Computed values

With r2SCAN, we obtain for a substitutional nitrogen impurity (N_O) in amorphous InGaZnO4 prepared by melt quenching at 270 K/ps (first coordination shell of the O site before defect formation: Ga 1.87 Å, Zn 2.03 Å, Zn 2.05 Å, In 2.26 Å) (remark: a learned potential made the glass; not checked against measurements, and a related check on crystals missed; a single hole may be bound too weakly; one site in one model) an effective correlation energy U of -0.55 eV.

Calculations on a C dangling bond (backed by three Si) near the interface of SiO2 on 4H-SiC(1-100) (1.4 Å into the 4H-SiC from interface 2) with TASK (remark: one site in one model; the same calculation in HSE06 failed its lab check) yield an effective U for charge state 0 of 1.69 eV.